Simulation summary

| Crystal | Space group | Case | Functional | Result |
|---|---|---|---|---|
| Pb4Zr2Sb2O13 | Imm2 | at 9 GPa | r²SCAN | longest distance from Zr to its first shell of neighbours 2.084 Å; change in volume -5.487 % |
| HfZr3O8 | Cmmm, #65 | at p = 2 GPa | GGA-PBEsol | longest distance from Zr to its first shell of neighbours 2.191 Å; change in volume -0.751 % |
| Hf2ZrTaO8 | Amm2 | -4.5% uniaxial strain along [010] | GGA-PBEsol | longest distance from Zr to its first shell of neighbours 2.389 Å; mean transverse strain 1.731 % |
| ZrTiSe4 | P2/m, #10 | biaxial ε_∥ = -2.4%, (100) plane | r2SCAN+D3(BJ) | longest distance from Zr to its first shell of neighbours 2.650 Å; strain normal to the (100) plane 1.288 % |
| Zr3GeO8 | Immm, #71 | - | GGA-PBE | longest distance from Zr to its first shell of neighbours 2.149 Å |
| Cr3Hf2ZrN6 | Amm2 | at 4 GPa | GGA-PBEsol | longest distance from Zr to its first shell of neighbours 2.307 Å; change in volume -1.497 % |
| ZrS2 | P21/c, #14 | -0.75% [001] uniaxial strain | GGA-PBEsol | longest distance from Zr to its first shell of neighbours 2.654 Å; mean transverse strain 0.149 % |
| Zr3N2O3 | Cmcm, #63 | +0.5% [001] uniaxial strain | GGA-PBEsol | longest distance from Zr to its first shell of neighbours 2.318 Å; mean transverse strain -0.121 % |
| PbZrO3 | Amm2, #38 | - | r²SCAN | longest distance from Zr to its first shell of neighbours 2.218 Å |
| ZrP2S6 | Fdd2, #43 | biaxial ε_∥ = +2.4%, (100) plane | GGA-PBEsol | longest distance from Zr to its first shell of neighbours 2.575 Å; strain normal to the (100) plane -2.385 % |
| ZrNb5 | P2/m, #10 | +0.75% [010] uniaxial strain | GGA-PBE | longest distance from Zr to its first shell of neighbours 3.413 Å; mean transverse strain -0.328 % |
| ZrNb2N3 | Immm, #71 | biaxial ε_∥ = -2%, (001) plane | r²SCAN | longest distance from Zr to its first shell of neighbours 2.196 Å; strain normal to the (001) plane 2.024 % |
| ZrSnAs2I2 | P2/m | +2% biaxial strain in the (100) plane | PBE+D3(BJ) | longest distance from Zr to its first shell of neighbours 2.915 Å; strain normal to the (100) plane -2.602 % |
| HfZrTi4N6 | C2/m | +2.4% uniaxial strain along [001] | r²SCAN | longest distance from Zr to its first shell of neighbours 2.260 Å; mean transverse strain -0.549 % |
| Hf2ZrTiO8 | C222, #21 | biaxial ε_∥ = +1.2%, (001) plane | GGA-PBEsol | longest distance from Zr to its first shell of neighbours 2.105 Å; strain normal to the (001) plane -1.470 % |
| Ba4HfZrTi2O12 | Amm2, #38 | biaxial ε_∥ = +2%, (100) plane | GGA-PBE | longest distance from Zr to its first shell of neighbours 2.214 Å; strain normal to the (100) plane -1.222 % |
| Zr2TaCo2Si3 | Cmc21, #36 | - | GGA-PBEsol | longest distance from Zr to its first shell of neighbours 3.379 Å |
| Pb2ZrSnO6 | Pmm2, #25 | biaxial ε_∥ = +3.6%, (010) plane | GGA-PBEsol | longest distance from Zr to its first shell of neighbours 2.377 Å; strain normal to the (010) plane -2.192 % |
| ZrAlB4 | Pmmm, #47 | biaxial ε_∥ = +1%, (001) plane | GGA-PBE | longest distance from Zr to its first shell of neighbours 2.510 Å; strain normal to the (001) plane -0.414 % |
| Hf2ZrSnO8 | Cmmm, #65 | - | GGA-PBE | longest distance from Zr to its first shell of neighbours 2.119 Å |
| HfZr2TiO8 | Pm | -0.5% biaxial strain in the (010) plane | GGA-PBE | longest distance from Zr to its first shell of neighbours 2.333 Å; strain normal to the (010) plane 0.360 % |
| HfZrTiN3 | C2/m, #12 | biaxial ε_∥ = +1%, (001) plane | r²SCAN | longest distance from Zr to its first shell of neighbours 2.296 Å; strain normal to the (001) plane -0.758 % |
| ZrVW | Imma | +2.4% biaxial strain in the (010) plane | GGA-PBE | longest distance from Zr to its first shell of neighbours 3.321 Å; strain normal to the (010) plane -2.902 % |
| ZrPtS4 | C2/m, #12 | +1.6% [001] uniaxial strain | rVV10 | longest distance from Zr to its first shell of neighbours 2.610 Å; mean transverse strain -0.447 % |